First-principles data

| crystal | symmetry | system | method | lowest optical phonon at the zone centre (negative if imaginary) [cm⁻¹] |
|---|---|---|---|---|
| CdPbS2 | Pmn21 | external pressure of 1 GPa | r2SCAN | 10.37 |